bare (-111) surface of monoclinic HfO2, surface O atom (bonded to 3 Hf, and to W of the adsorbate; 0.8 Å below the adsorbate-free surface's top heavy atom) beside the adsorbed product of the step WF6 → WF5* + F*, surface concentration Γ = 0.76 nm⁻² by r²SCAN+rVV10 (remark: the product may have lower forms) → shortest O–Hf bond 2.17 Å, longest O–Hf bond 2.31 Å, O–W(ads) bond length 2.00 Å